Simulation summary

Calculations on Ta3VO10 (Pm) (+3% biaxial strain in the (001) plane) with DFT-PBE yield a calculated direct band gap of 1.538 eV. Calculations on In₃GaAl₃P₇ (R3m) with DFT-PBEsol yield a calculated direct band gap of 0.929 eV. Calculations on HfZr3S8 (P-42m) with HSE06@PBE yield a calculated direct band gap of 2.083 eV. With PBE0, we obtain for Hg₃S₂Se (P3m1) a calculated direct band gap of 0.640 eV.